## Hf incorporated at one Si lattice site in the surface plane of CoSi(100) with mixed Co–Si termination
rev-vdW-DF2 results
height of Hf above the clean surface's top atoms: 0.39 Å
displacement of Hf from the lattice site: 0.40 Å
distance from Hf to the nearest Co: 2.51 Å
distance from Hf to the nearest Si: 2.76 Å
Bader charge of Hf: 1.23 e
largest displacement of a host atom: 0.11 Å